Calculated properties

Crystal	Space group	Case	Theory	Remark	Result
ZnPbS2	Pmmn	-	GLLB-SC	doubtful	CBM effective mass 0.31 m₀
Hg2AsF	R3m	-	GGA-PBEsol	-	formation energy -0.4 eV per atom
Pd5In3	Pbam	+1% biaxial strain in the (010) plane	GGA-PBE	-	mean density of states in a window of roughly ±0.4 eV centred on E_F 0.353 states/eV per atom; elastic strain energy 2.082 meV per atom; average in-plane stress (tensile positive) 1.760 GPa
MoReS4	R3m	at 6 GPa	rev-vdW-DF2	-	atomic volume 16 Å^3/atom